Simulation summary

TiVO4 (P21/m, #11), uniaxial strain ∥ [010]: -1%
functional: DFT-PBEsol
atomic volume: 15.8 Å³ per atom